r2SCAN+rVV10 predicts that bis(ethylcyclopentadienyl)ruthenium adsorbed on a full inhibitor layer of aniline (bound by aniline + OH* → C6H6N* + H2O; 2.3 per nm²), less one molecule per cell, on hydroxylated monoclinic ZrO2(-111), with 4.5 bridging OH per nm² (1.33 nm² cell) has a minimum H(molecule)–Zr(surface) distance of 2.82 Å, a vertical position of the precursor's Ru atom relative to the topmost non-hydrogen atom of the unperturbed layer, positive above of 0.5 Å and a Bader net charge of the adsorbate of 0.00 e.